Computed values

MoAl8 (I4/mmm) / r2SCAN meta-GGA (remark: without LO-TO splitting) / highest zone-center phonon frequency: 340 cm-1
Rb2TaBr2I4 (I4/mmm) / GGA-PBEsol / formation energy: -1.21 eV/atom
SrSnTi2O6 (R3) / r2SCAN meta-GGA (remark: doubtful) / mean electron effective mass: 4.46 m_e
Fe2Ni5Zn (I4/mmm) / DFT-LDA / net magnetic moment: 0.87 μB/atom
GdBiSO2 (Cm) / HSE06 hybrid DFT / computed band gap: 2.46 eV
ordered Ga0.875Al0.125As0.25Sb0.75 (R3m), at the lattice parameters of Ga7AlP2Sb6 / r2SCAN meta-GGA / mean distance to the nearest neighbour: 2.563 Å / mean distance from the As site to its 4 nearest neighbours: 2.520 Å
Ga5ScN6 (Pmm2) / GFN1-xTB (tight binding) / volume: 12.3 Å³/atom
Hf2ZrSe4Te2 (P-3m1) / DFT-LDA / density of states within about 0.2 eV of the Fermi level: 0.204 states/eV per atom